The band of the antisymmetric Hf-O stretch of OH bonded to Hf (one mode per cell) at the reacting site before the step Hf-O-H* + Ti(OMe)4 → Hf-O-Ti(OMe)3* + MeOH (earlier: HfCl4 binds at O-H and loses Cl as HCl, then H2O replaces the grafted group's Cl with OH, releasing HCl (three times)) on α-cristobalite SiO2(101) with 4.9 single silanols per nm² (1.6 nm² cell) was studied in GGA-PBEsol (remark: not checked against measurements; less sure, as it couples to atoms that were held; rough, from few k-points), where its IR band intensity per simulation cell (sum over both field directions parallel to the surface) equals 250 km/mol.